When Al5InP2As4 in P3m1 (-1% uniaxial strain along [1-100]) is calculated with evGW@r2SCAN, the calculated band gap is 1.24 eV.

We ran PBEsol+DMFT on monoclinic titanium tritelluride (TiTe₃) in #11 and found that its calculated band gap is 0.00 eV.

We ran r2SCAN on monoclinic C₆H₈As₂ in #14 (at 2 GPa) and found that its calculated band gap is 1.07 eV.

When rhombohedral InGa₄P₄Sb in #160 (lattice fixed to that of InAl₄P₄Sb) is calculated with HSE06, the calculated band gap is 0.61 eV.

We ran HSE06 on Sn5Pb4Si3 in P3m1 (at 0.5 GPa) and found that its calculated band gap is 0.00 eV.

When triclinic C₁₀H₁₄O₄Pt in #2 is calculated with optB88-vdW, the calculated band gap is 2.28 eV.

When triclinic C₆H₃I₂NSe₃ in #2 is calculated with HSE06+D3, the calculated band gap is 0.98 eV.

When antiperovskite Ca₃SnO (biaxial ε∥ = +1.5%, (110) plane) is calculated with PBE0, the calculated band gap is 1.07 eV.

When Y3As2 in R-3m is calculated with HSE06, the calculated band gap is 0.00 eV.

When tetragonal AuGaSnSe₄ in #82 is calculated with evGW0@PBEsol, the calculated band gap is 1.21 eV.

When Nb3Al2Mo4 in P-3m1 (-1.5% uniaxial strain along [1-100]) is calculated with vdW-DF, the calculated band gap is 0.00 eV.

We ran HSE06 on In5GaP4Sb2 in Pmm2 and found that its calculated band gap is 0.56 eV.

When monoclinic TiPdTe₄ in #8 is calculated with HSE06, the calculated band gap is 0.00 eV.

When monoclinic WV₂MoSe₈ in #8 (biaxial ε∥ = -2.4%, (100) plane) is calculated with r2SCAN-L, the calculated band gap is 0.00 eV.

When rhombohedral Ba₂BiBr in #166 is calculated with HSEsol, the calculated band gap is 1.26 eV.

As measured, ZnTe (F-43m) has a band gap of 2.26 eV (bulk). We ran r2SCAN on ZnTe in F-43m and found that its calculated band gap is 1.79 eV.

When monoclinic Sn₂Ge₅Se₃Te₄ in #8 is calculated with r2SCAN (remark: doubtful: the gap is so narrow that the bands may be crossed or inverted), the calculated band gap is 0.09 eV.

When tetragonal Ca₂LaInSi in #107 ((001) plane strained biaxially by -1.5%, remaining dimensions unchanged) is calculated with HSE06, the calculated band gap is 0.00 eV.

When VP4 in C2/c (+1.5% biaxial strain in the (100) plane, other dimensions held) is calculated with TM, the calculated band gap is 0.00 eV.

When monoclinic Au₃Bi₃Te₅Se in #8 is calculated with HISS (remark: doubtful: the cells may differ in a second way, such as a distortion that only some of them made, so their differences needn't come from the stated change), the calculated band gap is 0.80 eV.

When monoclinic In₂Ga₂SSe₃ in #6 (biaxial ε∥ = -3.6%, (001) plane) is calculated with N12-SX, the calculated band gap is 2.37 eV.

When monoclinic Hg₈SeS₃Te₄ in #5 is calculated with HSE06, the calculated band gap is 0.00 eV.

We ran TM on cubic perovskite BaFeO₃ (uniaxial strain ∥ [001]: -1.2%) and found that its calculated band gap is 0.00 eV.

We ran MS-PBEl on monoclinic Mg₂Au₃Ag₄ in #12 (at 20 GPa) and found that its calculated band gap is 0.00 eV.